Computed values

CsPaPt2Sb2 (P-3m1); r2SCAN+rVV10; ħω_p: 1.24 eV; square root of the mean-square Fermi velocity: 1.65 ×10⁵ m/s; interconnect figure of merit ρλ: 59.7 ×10⁻¹⁶ Ω m²; minimum plasma frequency: 0.75 eV; plasma frequency along the direction where it is highest: 1.43 eV; ρ_0λ along the best axis: 47.8 ×10⁻¹⁶ Ω m²
BaRh4Sb12 (Im-3); r2SCAN+rVV10; average volume per atom: 24.2 A^3/atom
Fe4Co8GaSi3 (R-3m); r²SCAN; ΔH_f: -0.39 eV/atom
SmNiB4 (I4/mmm); r²SCAN; average volume per atom: 10.3 A^3/atom
Fr2LiAlP2 (Ibam); r2SCAN + SOC; magnitude of the valence-band spin splitting: 0.00 meV; valence-band spin-splitting constant: 0.00 eV Å; spin-orbit-induced spin splitting in the conduction band: 0.00 meV; conduction-band spin-splitting coefficient α: 0.00 eV Å
FeNiRh4Al2 (P4/mmm); r²SCAN; electron occupation of the 3d subshell per iron atom: 6.4; occupied Fe 3d band center relative to the Fermi level: -4.21 eV; electron occupation of the 3d subshell per nickel atom: 8.6; occupied Ni 3d band center relative to the Fermi level: -2.32 eV; electron occupation of the 4d subshell per rhodium atom: 8.4; occupied Rh 4d band center relative to the Fermi level: -3.16 eV
Y2FeRu5B2 (P4/mbm); r²SCAN; Y 4d projected DOS at the Fermi level (states/eV per Y atom): 0.28; Fe 3d projected DOS at the Fermi level (states/eV per Fe atom): 0.42; Ru 4d projected DOS at the Fermi level (states/eV per Ru atom): 1.02; B 2p projected DOS at the Fermi level (states/eV per B atom): 0.23
LiNpO2(AsO4) (P-1); r2SCAN+U; abs(C_Q) for As: 10.2 MHz; highest-frequency As NQR line: 5.10 MHz
Cs2LiGdAt6 (Fm-3m); r2SCAN+rVV10; average Bader volume of Cs: 44.1 Å³; average Bader volume of Li: 4.2 Å³; average Bader volume of Gd: 18.7 Å³; average Bader volume of At: 57.6 Å³
RhSi2 (Cmce); r²SCAN; average Bader charge of Rh: -1.28 e; average Bader charge of Si: 0.64 e
Be4H7Cl (Pmn2_1); r²SCAN; distance to the convex hull: 29 meV per atom; atomization energy per atom: 2.99 eV/atom; density: 1.12 g cm⁻³
LaTbNBr3 (C2/m); r2SCAN+rVV10; average volume per atom: 27.4 A^3/atom
YMgCuIn (F-43m); r²SCAN; shortest Mg–Cu distance: 3.01 angstrom; shortest Y–Cu distance: 3.01 angstrom; shortest Y–In distance: 3.01 angstrom
Cu3Au4 (I4/mmm); r²SCAN; modulus of elasticity in shear: 21.1 GPa; elastic modulus: 60.6 GPa; Poisson's ratio ν: 0.43; density: 15.5 g cm⁻³; bulk modulus of elasticity: 154 GPa; elastic anisotropy (universal index): 21
ordered Ta0.8Nb0.2Ru (P4/mmm); r²SCAN; unscreened Drude plasma frequency ħω_p: 4.80 eV; minimum unscreened ħω_p over polarizations: 3.57 eV; energy of the lowest plasmon mode: 15.59 eV; absorptance averaged over the solar spectrum in the opaque limit: 40 %; T_lum (film thickness 10 nm): 18 %; width of the hyperbolic region: 0.00 eV
SrCaFe2As2F2 (P4mm); r²SCAN; electron occupation of the 3d subshell per iron atom: 6.7; normalized first moment of the occupied Fe 3d projected density of states about the VBM: -3.00 eV; electron occupation of the 4s subshell per arsenic atom: 1.7; normalized first moment of the occupied As 4s projected density of states about the VBM: -11.49 eV; electron occupation of the 4p subshell per arsenic atom: 4.4; normalized first moment of the occupied As 4p projected density of states about the VBM: -3.34 eV
Mg8Rh2Ag (Cmmm); r²SCAN; width of the hyperbolic region: 0.00 eV; average interband contribution to Im(ε) in the 800–2500 nm range: 39
Y6AsTe5 (C2/m); r2SCAN+rVV10; L*: 50; a*: 12; CIELAB yellow-blue coordinate b*: 0.00; CIELAB chroma C*: 12
Ba2Pt4Ga3Si (P-4m2); r²SCAN; density of states at the Fermi energy: 0.54 per eV per atom
Ge3As2Te6 (R-3m); r2SCAN+rVV10; modulus of elasticity in shear: 29.5 GPa; elastic modulus: 71.4 GPa; Poisson's ratio ν: 0.21; density: 6.31 g cm⁻³; bulk modulus of elasticity: 38.2 GPa; elastic anisotropy (universal index): 1.3 [measured: density 6.29 g/cm³ (trigonal, X-ray density)]
BaNd2Sc2O7 (P4_2/mnm); HSE (remark: 4f levels left out); calculated minimum direct band gap: 5.28 eV
MgHf4Pd15 (P4/mmm); r²SCAN; density of states at the Fermi energy including spin-orbit interaction: 0.22 per eV per atom
Ho2Al3Ge4 (Cmce); r²SCAN; electron occupation of the 4p subshell per germanium atom: 3.0; occupied Ge 4p band center relative to the Fermi level: -3.60 eV
Y6Ni20P13 (P-6); r²SCAN; bulk resistivity times mean free path along the axis where the product is largest: 43.2 ×10⁻¹⁶ Ω m²